DFT results

| crystal | space group | system | experiment | theory | remark | result |
|---|---|---|---|---|---|---|
| Cs5SnAs2P | P21/c | - | - | r2SCAN+rVV10 | - | energy above competing phases 7 meV/atom |
| MgAl$_{2}$Ti$_{3}$O$_{10}$(011) | Amm2, #38 | - | - | r2SCAN | - | surface energy 1.12 J/m2 |
| Au3Cr7O12 | P63/mcm | - | - | r2SCAN+U | - | volume 11.2 Å³/atom |
| ScHfOsIr | F$\bar{4}$3m, #216 | - | - | r2SCAN | - | phonon-limited resistivity at 300 K 11.3 μΩ cm |
| Ge$_{3}$Se$_{4}$(0001) | R$\bar{3}$m, #166 | - | - | r2SCAN+rVV10 | - | surface energy 0.18 J/m2 |
| LaNiO3 | R-3c | - | - | r2SCAN | - | energy of formation -2.50 eV/atom |
| chalcopyrite BeGeAs$_{2}$ | - | - | - | r2SCAN | - | density 4.86 g/cm³; energy above competing phases -66 meV/atom; cohesive energy 3.60 eV/atom |
| orthorhombic MgGeN2 | Pna21 | - | - | r2SCAN | without LO-TO splitting | top optical phonon 784 cm-1 |
| NaPbLaTe$_{3}$ | Imm2, #44 | temperature: 600, bands: hse06, carriers: holes, doping: 19 | - | strained cells' levels (r2SCAN, without spin-orbit coupling) | - | holes' deformation potential 1.0 eV |
| ScNbC$_{2}$ | R$\bar{3}$m, #166 | - | - | anisotropic Eliashberg theory in r2SCAN | - | superconducting temperature by anisotropic Eliashberg theory in r2SCAN 0.0 K |
| Cu$_{6}$Cr$_{3}$RhMo$_{4}$O$_{24}$ | R$\bar{3}$, #148 | - | - | r2SCANh | - | calculated band gap 1.47 eV |
| arsenic triselenide | R$\bar{3}$m, #166 | - | As2Se3 (amorphous): optical gap 1.8 eV (approximate) | r2SCAN+D4 | - | calculated band gap 0.60 eV |
| InSb2P3S12 | I-4 | - | - | r2SCAN+rVV10 | - | volume 25.2 Å³/atom |
| Sr2PrY2As4Br | R-3m | temperature: 300 | - | Boltzmann equation in r2SCAN+rVV10 | - | mean lattice thermal conductivity at 300 K by the Boltzmann equation in r2SCAN 4.66 W/(m K); lattice thermal conductivity in r2SCAN with dispersion forces at 300 K in the worst direction 2.51 W/(m K); ratio of the lattice thermal conductivity in r2SCAN with dispersion forces at 300 K in the best direction to that in the worst 2.3; mean width of the phonons, as a share of their frequency, in r2SCAN with dispersion forces at 300 K 0.8 %; share of the lattice thermal conductivity that is tunnelling between modes at 300 K by the Boltzmann equation in r2SCAN 3.49 % |
| Nb9PS8 | P-6m2 | spin-orbit: if heavy | - | r2SCAN | - | phonon-limited resistivity at 300 K along the best direction in r2SCAN, with any correction for spin-orbit coupling 17.20 μΩ cm; ratio of the highest to the lowest resistivity by direction in r2SCAN, with any correction for spin-orbit coupling 1.47; phonon-limited resistivity at 77 K by Ziman's formula in r2SCAN, with any correction for spin-orbit coupling 2.31 μΩ cm; rise of the phonon-limited resistivity with temperature at 300 K in r2SCAN, with any correction for spin-orbit coupling 0.395 % per K; Drude lifetime of the electrons at 300 K 8.3 fs; plasma energy in r2SCAN 5.19 eV |
| SbAs$_{2}$Se$_{2}$ | R$\bar{3}$m, #166 | - | - | vdW-DF-cx | - | density 6.07 g/cm³; energy above competing phases 52 meV/atom; states at Fermi level 0.49 per eV per atom |
| Be$_{2}$AlPN$_{4}$ | I$\bar{4}$, #82 | - | - | HSE06 | - | net moment 0.00 μB/atom |
| Cr$_{16}$O$_{23}$ | C2, #5 | - | - | r2SCAN+U | - | volume 9.9 Å³/atom |
| Na$_{2}$InAlSn$_{4}$ | P2$_{1}$, #4 | - | - | r2SCANh | - | volume 28.4 Å³/atom |
| Lu$_{2}$In$_{2}$Te$_{3}$Se | R$\bar{3}$m, #166 | - | - | Meep, on r2SCAN with the gap of HSE06 | - | wire-grid extinction ratio at 365 nm 41.3 dB; wire-grid transmittance at 365 nm 52 % |
| Zn$_{3}$Sn$_{4}$O$_{7}$(310) | Cmc2$_{1}$, #36 | - | - | r2SCAN | - | surface energy 0.50 J/m2 |
| Cd4TeSe3 | Pmm2 | - | - | AMSET without the carriers' screening of phonons (r2SCAN's bands fitted to HSE06's, with spin-orbit coupling) | - | mobility of electrons at 600 K by AMSET 185 cm²/(V s); peak power factor with electrons at 600 K by AMSET 3.8 μW/(cm K²); Seebeck coefficient with 10¹⁹ electrons per cm³ at 600 K by AMSET -134 μV/K; peak figure of merit with electrons at 600 K for an assumed lattice 0.20; mobility of electrons at 600 K by AMSET along the second-best axis 185 cm²/(V s); rate at which polar phonons scatter electrons in the pure crystal at 600 K 73.5 per ps |
| pyrite-type magnesium ditelluride | Pa$\bar{3}$, #205 | temperature: 600, bands: hse06, doping: 21 | - | Boltzmann transport at a constant relaxation time (r2SCAN's bands fitted to HSE06's, without spin-orbit coupling) | - | Seebeck coefficient with 10²¹ electrons per cm³ at 600 K from the bands alone -125 μV/K; conductivity mass with 10²¹ electrons per cm³ at 600 K 1.18 mₑ; complexity factor with 10²¹ electrons per cm³ at 600 K 2.9; peak power factor with electrons at 600 K for 10 fs 40.8 μW/(cm K²); peak power factor with electrons at 600 K for 10 fs along the best axis 40.8 μW/(cm K²); ratio of the best axis's peak power factor with electrons at 600 K to the worst axis's at that doping 1.0 |
| CaMgMn$_{2}$O$_{4}$ | R$\bar{3}$m, #166 | - | - | r2SCAN | - | shear modulus 72 GPa; Young's modulus 186 GPa |